Simulation summary

WC predicts that neutral interstitial gallium in monoclinic Al$_3$GaO$_6$ (Pm, #6) (30-atom cell, chemical potentials of the pure elements) (remark: doubtful: it includes the strain energy of another functional's geometry) has an energy of formation of 6.80 eV.

DFT-PBE predicts that neutral hydrogen in an interstitial position in hexagonal SrLi$_4$ (P6$_3$/mmc, #194) (simulation box of 30 atoms) has a maximum displacement of a host atom from its unrelaxed position of 0.390 angstrom.

PET-OMat-S+D3(BJ) (machine-learned potential) gives neutral hydrogen in an interstitial position in cubic Ag$_4$Br$_3$Cl (Pm$\bar{3}$m, #221) (32-atom cell, chemical potentials of the pure elements) an energy of formation of 1.29 eV.

PET-MAD-S 1.6 (machine-learned potential) predicts that the (110) surface of tetragonal ZrHfCN (P4/mmm, #123) (6.9 Å thick film) has a surface formation energy of 1.70 J m-2.

PET-OMat-S (machine-learned potential) gives rhombohedral Ge$_2$TeSe (R3m, #160) a C$_{44}$ of 25.07 GPa, a VRH Poisson's ratio of 0.239, a polycrystalline P-wave velocity of 3.255 km s⁻¹, a transverse wave speed c$_T$ in a polycrystalline solid of 1.907 km s⁻¹ and a Debye characteristic temperature from elastic data of 212.2 K.

DFT (LDA) gives a freestanding sheet of trigonal hafnium(IV) oxide (P$\bar{3}$m1, #164) (1-layer-thick film) a cleaving energy of 0.10 J m-2.

DFT-PBE gives the (11-20) surface of Cd5S3Se2 (R3m) (4.2 Å film) (remark: doubtful: it includes the strain energy of another functional's geometry) a surface formation energy of 0.25 J m-2.

DFT-PBEsol gives an antimony-on-sulfur substitution in cubic Cd$_4$S$_3$Se (P$\bar{4}$3m, #215) (sublattice concentration 1/12) (remark: doubtful: the moment doesn't fit the electron count, so bands are partly filled on this k-mesh) a net spin magnetisation per cell of 0.539 Bohr magnetons and a maximum atom-resolved spin moment of 0.105 Bohr magnetons.

PBE+D3(BJ) predicts that monoclinic antimony orthophosphate (P2$_1$/m, #11) has a static k value of 20.9.

rigid-ion Morse (force field) gives the (10$\bar{1}$1) surface of ilmenite nickel titanium trioxide (R$\bar{3}$, #148) (8.4 Å thick film) a surface formation energy of 1.77 J m-2.

DFT-PBE predicts that rhombohedral Cd$_5$SeTe$_4$ (R3m, #160) (remark: doubtful: it includes the strain energy of another functional's geometry) has a formation enthalpy of -0.41 eV atom⁻¹.

PBE+D3(BJ) gives SnPtSSe3 (P3m1) a lattice parameter a of 3.770 angstrom and a lattice constant c of 10.67 angstrom.

DFT-r2SCAN predicts that a neutral cadmium vacancy in tetragonal CdKSb (P4/nmm, #129) (simulation box of 24 atoms) has an avg. 1NN radial relaxation around the defect (+ outward, − inward) of 0.017 angstrom and a maximum displacement of a host atom from its unrelaxed position of 0.130 angstrom.

DFT-PBEsol gives a neutral ruthenium vacancy in tetragonal Ru$_2$YSi$_2$ (I4/mmm, #139) (simulation box of 25 atoms) a near-Fermi-level density of states (DOS, window half-width ≈ 0.4 eV) of 0.557 states/eV per atom.

DFT-PBEsol predicts that the (001) surface of tetragonal SnCdNa$_2$S$_4$ (I$\bar{4}$2m, #121) (6.6 Å thick film) has a surface formation energy of 0.67 J m-2.

PBEsol+D3 gives the (11$\bar{2}$0) surface of trigonal AlIn$_2$P$_2$As (P3m1, #156) (8.3 Å thick film) an EA of 3.89 eV.

HSE06@PBE gives the (100) surface of orthorhombic Zn$_2$SeTe (Pmn2$_1$, #31) (6.2 Å thick film) an EA of 3.17 eV.

DFT-r2SCAN gives cubic MnHgO$_3$ (Pm$\bar{3}$m, #221) a maximum atom-resolved spin moment of 2.421 Bohr magnetons.

DFT-PBEsol predicts that the (010) surface of orthorhombic Ru$_2$GeSi (Pmn2$_1$, #31) (11.7 Å thick film) has a surface formation energy of 2.21 J m-2.

DFT-r2SCAN predicts that a nitrogen-on-oxygen substitution in tetragonal lanthanum orthovanadate (I4$_1$/amd, #141) (12.5% N doping) (remark: doubtful) has a maximum atom-resolved spin moment of 0.567 Bohr magnetons.

DFT-PBE predicts that willemite-II trisilicon tetranitride has a lattice parameter a of 6.490 angstrom.

r2SCAN+rVV10 predicts that Sn5PbS4Se2 (Amm2) has a volume of 25.7 Å^3/atom.

MACE-MPA-0 (machine-learned potential) predicts that Mg4SnGeSi2N8 (P1) has a volume of 12.1 Å^3/atom.

HSE06@PBE predicts that the (010) surface of monoclinic hafnium zirconate (P2$_1$/m, #11) (5.4 Å thick film) has an EA of 1.79 eV.